{"compound": "gas-phase ion-pair formation e⁻ + S(OH)(OiPr) → S(OiPr)⁺ + OH⁻ + e⁻", "method": "CCSD(T)//ωB97X-D3(BJ)", "remark": "not checked against measurements", "0 K thermochemical threshold energy [eV]": 9.78}
{"compound": "amorphous In-Ga oxide (In:Ga = 1:2)", "system": "O atom (bonded to 2 In and 2 Ga; 2.76 Å from the defect) at interstitial H (charge -1; as H on metal; nearest metals In at 1.9 Å, In at 1.9 Å, Ga at 2.7 Å, Ga at 2.8 Å and Ga at 3.3 Å)", "method": "HSE06 on r²SCAN geometries", "remark": "such values missed their lab check; a learned potential made the glass; usually not the lowest form at this charge", "¹⁷O quadrupole coupling constant (C_Q) [MHz]": 3.55}
{"compound": "LiPd2Sn", "space_group": "Fm-3m", "system": "(110) top surface, current in that plane and perpendicular to [1-10], single crystal with fully diffuse surfaces", "method": "r²SCAN + a Boltzmann size-effect model", "remark": "not checked against measurements; its bulk resistivity comes from a calculation that missed its lab check; the phonons aren't converged; the lattice has imaginary phonons at 295 K in one or more functionals", "resistivity at 295 K for a film thickness of 5 nm [micro-ohm cm]": 16.9, "resistivity at 295 K for a film thickness of 10 nm [micro-ohm cm]": 13.4, "resistivity at 295 K for a film thickness of 20 nm [micro-ohm cm]": 11.4}
{"compound": "gaseous SiMe2Cl2", "system": "name: dichlorodimethylsilane", "method": "ωB97M-V//ωB97X-D3(BJ)", "cation relaxation energy (E_relaxed − E_neutral geometry) [eV]": -0.55}
{"compound": "surface reaction SiHI* → SiI* + H* on the Si-terminated MnP-type RhSi(011) surface (axes b < a < c)", "method": "r²SCAN+rVV10//rev-vdW-DF2", "remark": "not checked against measurements", "ΔEr (each adsorbed species calculated separately) [eV]": 0.16}
{"compound": "amorphous In-Zn oxide (In:Zn = 5:1)", "system": "O atom (bonded to 3 In and 1 Zn; 2.72 Å from the defect) at an O vacancy holding two H (charge +2; as one H on metal and a hydroxyl; the missing O was bonded to 4 In and 1 Zn; nearest metals Zn at 2.0 Å, In at 2.3 Å, In at 2.6 Å, In at 2.7 Å and In at 2.8 Å)", "method": "LAK on r²SCAN geometries", "remark": "such values missed their lab check; a learned potential made the glass", "¹⁷O quadrupole coupling constant (C_Q) [MHz]": 1.08}
{"compound": "gaseous CrOCl3", "system": "name: trichlorooxochromium", "method": "r²SCAN-D4//ωB97X-D3(BJ)", "remark": "not checked against measurements", "EA_vert [eV]": 3.41, "EA_adiab [eV]": 3.89}
{"compound": "bixbyite indium oxide", "system": "aluminum at the indium position adjacent to nitrogen at the oxygen position, in its lowest form at each charge", "method": "DD-r²SCAN", "remark": "not checked against measurements", "trace of the relaxation volume tensor for q = +1, EF at the VBM [Å^3]": -8.5, "relaxation volume of the defect with charge +1, electron chemical potential at the CBM [Å^3]": -2.8, "minimum dE_f/dε over defect orientations for biaxial tensile strain in the (001) plane, q = +1, EF at the VBM [meV/%]": 45, "(dE_f/dε_∥)_max over orientations, (001) biaxial strain, tension positive, q = +1, EF = E_VBM [meV/%]": 179, "strain sensitivity of the defect formation energy under [110] uniaxial tensile stress, signed minimum over orientations (q = +1, Fermi level at VBM) [meV/%]": -4, "max. dE_f/dε over orientations (uniaxial stress ∥ [110], tensile ε > 0, q = +1, EF = E_VBM) [meV/%]": 102}
{"compound": "amorphous In-Ga-Zn-O (In:Ga:Zn = 10:1:1)", "system": "O atom (bonded to 2 In and 1 Ga; 2.78 Å from the defect) at an O vacancy holding two H (charge 0; as two H on metals; the missing O was bonded to 3 In and 1 Zn; nearest metals In at 2.1 Å, In at 2.2 Å, Zn at 2.3 Å, In at 3.1 Å and In at 3.2 Å)", "method": "r2SCAN", "remark": "not checked against measurements; a learned potential made the glass; with the core hole its sign may differ", "initial-state chemical shift of the O 1s binding energy from its mean in the defect-free film [eV]": -0.77, "change in the atom's initial-state O 1s binding energy on introducing the defect [eV]": -0.64}
{"compound": "H* on Ru(0001) at an acac* precoverage of 2.5 nm⁻²", "system": "1.59 nm² cell, acac: acetylacetonate", "method": "RPBE//rev-vdW-DF2", "remark": "the same calculation in rev-vdW-DF2 missed its lab check on clean surfaces; the clean surface's cell may differ in width", "ΔE_ads relative to the clean surface (positive = weaker adsorption) [eV]": -0.07}
{"compound": "rhombohedral lithium niobate", "space_group": "R3c", "system": "nitrogen at the oxygen position, with the pure elements as reservoirs", "method": "HSE06", "remark": "not checked against measurements", "midgap formation energy [eV]": 4.82, "stable charge state q at midgap EF [e]": -1, "formation energy in the +4 charge state with the Fermi level at the valence band maximum [eV]": -4.55, "formation energy in the -1 charge state with the Fermi level at the valence band maximum [eV]": 7.43}
{"compound": "(Ca, Zr)-codoped w-AlN with Ca on 16.7% and Zr on 16.7% of cation sites", "system": "stress-free, one quasi-random Al32Ca8Zr8N48 cell", "method": "LDA", "ε⊥(0) relative to c at fixed strain": 10.67, "ε∥(0) for E ∥ c at fixed strain": 13.76}
{"compound": "bare Cu(111)", "system": "N atom (in C6H6N; bonded to H and C, and to 2 Cu of the surface) of the adsorbed product of the step aniline → NHPh* + H* (aniline dissociates at a bond to H), coverage 1.14 per nm²", "method": "PBEsol ΔSCF on r²SCAN+rVV10 geometries", "remark": "its lab check passed, but had no case like this; the product may have lower forms", "EB(N 1s) (EF = 0, calibrated to one experimental line) [eV]": 397.98}
{"compound": "cubic boron arsenide", "system": "carbon at the boron position, charge +1, no free-carrier scattering, 1e20 defects/cm³", "method": "HSE06 (partly with r²SCAN force constants) + T-matrix and Boltzmann transport", "remark": "the same calculation in r2SCAN missed its lab check on dopants that give free carriers", "average phonon-defect scattering rate at 1.5 THz due to the mass difference only [ns⁻¹]": 5.5e-05, "average phonon-defect scattering rate at 2 THz due to the mass difference only [ns⁻¹]": 0.00018, "average phonon-defect scattering rate at 3 THz due to the mass difference only [ns⁻¹]": 0.0010, "average phonon-defect scattering rate at 4 THz due to the mass difference only [ns⁻¹]": 0.0047, "average phonon-defect scattering rate at 6 THz due to the mass difference only [ns⁻¹]": 0.016, "average phonon-defect scattering rate at 8 THz due to the mass difference only [ns⁻¹]": 0.0037}
{"compound": "Sc/Nb co-substituted Pca2₁ ZrO2 (Sc on 12.5% of cation sites, Nb on 12.5% of cation sites)", "system": "stress-free, one quasi-random Zr24Sc4Nb4O64 cell, lowest unconstrained path found for polarization reversal in 32 formula units", "method": "HSE06 on r²SCAN+rVV10 geometries", "remark": "not checked against measurements", "ferroelectric switching barrier [meV per formula unit]": 30.1}
{"compound": "gas-phase ligand exchange via proton transfer NbCl5 + (CH3)3CNH2 → Nb((CH3)3CNH)Cl4 + HCl", "method": "ωB97X-D3(BJ)", "singlet TS entropy relative to isolated reactants (T = 298 K, p = 1 bar) [J/(mol K)]": -175.4, "zero-point energy of the singlet transition state relative to the separated reactants [kJ/mol]": -9.5}